Calculated properties

With detailed balance with unit sticking on optB88-vdW//rev-vdW-DF2, we obtain for Al/Rh-terminated RhAl(110) with adsorbed CH3C(CH2)OH (remark: the same calculation in rev-vdW-DF2 missed its lab check on binding energies) a log10 of the desorption rate constant in s⁻¹ at 200 °C of 7.1, a log10 of the desorption rate constant in s⁻¹ at 300 °C of 8.9 and a log10 of the desorption rate constant in s⁻¹ at 400 °C of 10.2.
With RPBE-D3//r2SCAN+rVV10, we obtain for BEt3 adsorbed on α-cristobalite SiO2(101) with 4.9 single silanols per nm² (coverage 0.61 per nm², intact) (remark: the same calculation in r2SCAN+rVV10 missed its lab check) an adsorption energy E_ads (negative = exothermic) of -0.45 eV.
With ωB97M-V/SMD//B3LYP-D4 with no outer waters, we obtain for the aqueous conversion of [Au(C3H3O4)(OH)(H2O)2]⁺ (square planar, singlet, ligand bound by 1 carboxyl O, protonated at carboxyl O) to [Au(C3H3O4)(OH)(H2O)]⁺ (square planar, singlet, ligand bound by 2 carboxyl O, protonated at carboxyl O) (balanced by liquid water; ligand, in any protonation state: malonate) (remark: not checked against measurements) a standard-state Gibbs free energy change (25 °C) of 7.6 kJ/mol.
With unimolecular rate theory on CCSD(T)//PBE0-D3(BJ), we obtain for gaseous AlH2(iPr-amd) (10 Pa in 100 Pa of N2, iPr-amd: N,N'-diisopropylacetamidinate) (remark: the same calculation in ωB97M-V missed its lab check on main-group rates) a decadic logarithm of the maximum total rate coefficient for single-step unimolecular decomposition in s⁻¹ at 100 °C of -18.9, a decadic logarithm of the maximum total rate coefficient for single-step unimolecular decomposition in s⁻¹ at 200 °C of -12.4, a decadic logarithm of the maximum total rate coefficient for single-step unimolecular decomposition in s⁻¹ at 300 °C of -8.0, a decadic logarithm of the maximum total rate coefficient for single-step unimolecular decomposition in s⁻¹ at 400 °C of -4.8 and a T at which k_uni,max = 0.01 s⁻¹ (upper bound, all one-step unimolecular decomposition channels) of 505 °C.
Calculations on the reaction Hf(NMe2)4 → C8H23HfN4* + H* (by C-H scission; Hf(NMe2)4 = tetrakis(dimethylamido)hafnium) at a full inhibitor layer of iodoethane (bound by EtI → C2H4* + I* + ½ H2; 2.7 per nm²) on clean tungsten (110) surface (1.48 nm² cell, gas at 10 Pa) with transition-state theory on r2SCAN+rVV10 (remark: not checked against measurements; the inhibitors move aside, over an unknown barrier; with estimated vibrations) yield an Arrhenius activation energy Ea with the adsorbed state as initial state, T = 250 °C of 1.12 eV, a log10(ν / s⁻¹) of the reaction out of the adsorbed state at 250 °C of 8.5, a log10 of the forward rate constant from the adsorbed state (s⁻¹) at 250 °C of -2.3, a log10 of the reverse rate constant in s⁻¹ at 250 °C of 6.4 and a log10 of the reactive sticking coefficient at 250 °C of -14.6.
Calculations on the reaction HF(g) → HF(surface, split or whole) on fluorinated (110) face of rutile-phase SnO2 with, per square nanometer, 4.7 terminal and 4.7 bridging fluorine atoms and an additional 0.8 adsorbed HF (1.29 nm² cell) with HSE06//r2SCAN+rVV10 (remark: not checked against measurements; sensitive to the slab's thickness) yield a mean reaction energy between zero coverage and this coverage of -0.25 eV.
Calculations on a Cl atom (bonded to Al and 2 Ru of the surface) of reacted AlMe2Cl (split into C2H6Al (on Ru) and Cl (on Al and Ru)) on clean RuAl(110) (coverage 1.00 per nm²) with PBEsol ΔSCF on r2SCAN+rVV10 geometries (remark: not checked against measurements; other products may be lower) yield a core-level Cl 2p3/2 binding-energy shift (relative to Cl bonded to Al in gaseous AlMe2Cl, after adding the adsorbate-free surface's work function) of -1.60 eV.
Calculations on a shorted capacitor of tetragonal (P4mm) BaTiO3 (001) between Pt(001) electrodes (16 cation planes thick, ending in TiO2 below and BaO above, fcc Pt strained to fit the film, abrupt single-domain model, polarized toward the top interface, reached by spontaneous reversal from the opposite polarity, at the interface that the polarization points away from) with r2SCAN+rVV10 (remark: not checked against measurements) yield a distance along the interface normal from the film's last cations to the 1st electrode layer of 2.18 Å, a Δz_buckling (first electrode layer) of 0.00 Å, a QTAIM charge per unit area on the closer half of the electrode of 0.49 e/nm², a mean Bader charge q_Bader of the film's outermost O of -1.14 e and a maximum O–cation rumpling at the film's termination (positive for O outward) of 0.07 Å.
Calculations on the reaction Mo(CO)6 → MoC6O6(NH2)* (in which the surface's Si-N bond parts, with what it took from the surface in brackets) at a full inhibitor layer of 1,2,4-triazole (bound by triazole + NH2* → C2H2N3* + NH3; 3.4 per nm²), less one molecule per cell, on amorphous Si3N4 with surface densities of 4.3 NH2 and 4.3 NH per nm² (1.16 nm² cell, gas at 10 Pa) with transition-state theory on optB88-vdW//r2SCAN+rVV10 (remark: not checked against measurements; its edge-sharing tetrahedra may be unusually reactive; one patch of a glass that a learned potential made; the slab has a lower form; with estimated vibrations) yield a base-10 logarithm of the per-site net rate in s⁻¹ at 150 °C, assuming no competing reactions of -16.1, a base-10 logarithm of the per-site net rate in s⁻¹ at 250 °C, assuming no competing reactions of -13.1 and a base-10 logarithm of the per-site net rate in s⁻¹ at 350 °C, assuming no competing reactions of -11.1.
Calculations on gas-phase ZrCl3⁺ production via e⁻ + ZrCl3(OAc) → ZrCl3⁺ + OAc + 2e⁻ with ωB97M-V//ωB97X-D3(BJ) (remark: not checked against measurements) yield a thermodynamic threshold energy at 0 K of 13.25 eV.
Calculations on a Zn atom (bonded to 4 O; 3.10 Å from the defect) at interstitial H (charge +1; as a hydroxyl; nearest metals Zn at 2.5 Å, In at 2.6 Å, Ga at 2.9 Å, Zn at 2.9 Å and Zn at 3.1 Å) in a-InGaZnO4 (cooling rate 3 K/ps) with LAK on r2SCAN geometries (remark: such values missed their lab check; a learned potential made the glass; includes a lasting rearrangement of the glass) yield a ⁶⁷Zn quadrupolar coupling constant C_Q of 33.7 MHz.
With DFT (PBEsol), we obtain for interstitial H in carbon in Fd-3m (in the lowest form on its migration path) (remark: the same calculation in r2SCAN missed its lab check) a charge-state -1 relaxation volume, Fermi level pinned to the valence band edge of 5.3 Å^3 and a relaxation volume (charge state -1, electron reservoir at the CBM) of 4.5 Å^3.